Simulation summary

ZrAuGa in P63/mmc by PBEsol -> elastic stiffness coefficient c33 156.6 GPa, elastic stiffness coefficient c44 55.11 GPa, Voigt-Reuss-Hill Poisson ratio ν_VRH 0.305, vL (polycrystal) 4.476 km/s, vt (polycrystal) 2.369 km/s, Debye temperature ΘD from the average sound velocity 302.5 K
rutile-type WO2 by PBEsol -> elastic stiffness coefficient c33 535.0 GPa, elastic stiffness coefficient c44 153.9 GPa, Voigt-Reuss-Hill Poisson ratio ν_VRH 0.287
ZrWSe4 in R3m, 1 + 1 superlattice by optB88-vdW -> elastic stiffness coefficient c33 43.34 GPa, elastic stiffness coefficient c44 9.21 GPa, Voigt-Reuss-Hill Poisson ratio ν_VRH 0.284
BaCa2Mg in P4mm by r²SCAN -> elastic stiffness coefficient c33 17.54 GPa, elastic stiffness coefficient c44 13.41 GPa, Voigt-Reuss-Hill Poisson ratio ν_VRH 0.316, vL (polycrystal) 3.305 km/s, vt (polycrystal) 1.715 km/s, Debye temperature ΘD from the average sound velocity 163.6 K